Simulation summary

Crystal  Space group  Case  Method  Result
sulvanite VCu3S4  -  holes  HSE06 + SOC  600 K Seebeck coefficient when doped to 1e+18 carriers per cubic centimeter 687 uV/K; 600 K Seebeck coefficient when doped to 1e+19 carriers per cubic centimeter 490 uV/K; 600 K Seebeck coefficient when doped to 1e+20 carriers per cubic centimeter 295 uV/K; 600 K Seebeck coefficient when doped to 1e+21 carriers per cubic centimeter 123 uV/K
perovskite CuSeO3  Pnma  at 300 K  r2SCAN  frequency at 50% cumulative lattice thermal conductivity 59 1/cm; frequency at 90% cumulative lattice thermal conductivity 161 1/cm